DFT results

[GLLB-SC] B2PAs (space group R3m, #160), under biaxial strain of +2.4% in the (10-10) plane, other dimensions fixed: harmonic mean of the directional hole effective masses = 0.263 m₀
[r²SCAN50] C24H20Si (space group P-421c, #114), under biaxial strain of +1% in the (110) plane, other dimensions fixed: computed direct band gap = 7.689 eV
[PBEsol+DMFT] NbSn2SSe5 (space group P3m1): computed band-gap energy = 0.00 eV
[GW (G0W0@PBEsol)] Pb4Sn2S3Se3 (space group Cm, #8) (remark: doubtful: the gap is so narrow that the bands may be crossed or inverted): computed band-gap energy = 0.11 eV
[PBEsol] Zn4Be3S6Se (space group R3m, #160): cell volume per atom = 17.5 Å^3/atom
[r2SCAN] Hf2TiVO8 (space group Imm2, #44): net magnetic moment μ = 0.08 μB per atom
[PBEsol] LaIn2BiSe4 (space group P2/m, #10) (remark: without LO-TO splitting): top zone-centre optical mode = 155 1/cm
[MACE-MPA-0+D3(BJ) (machine-learned potential)] VHf2Pt2S10 (space group P-3m1, #164): elastic constant C44 = 15.77 GPa, ν_VRH = 0.239
[r2SCAN] Bi3O4At (space group P4/mmm): onset of the high-absorption region (α ≥ 10/μm) = 2.868 eV, reflectivity at 589 nm = 23.68 %, real refractive index (589 nm) = 2.877, absorption index k at 589 nm = 0.218, real refractive index (193 nm) = 1.948, absorption index k at 193 nm = 1.797
[PBEsol] Rb3KCu2P2 (space group Pm, #6): computed band-gap energy = 1.07 eV
[SevenNet-l3i5 (machine-learned potential)] InAl5AsSb5 (space group P3m1, #156): lowest optical phonon frequency at Γ (imaginary shown as negative) = 26.04 1/cm
[MS-B86bl] Ge3C2 (space group I-4m2, #119), 6 GPa: D(E) averaged from about 0.2 eV below to about 0.2 eV above E_F = 0.310 states/eV per atom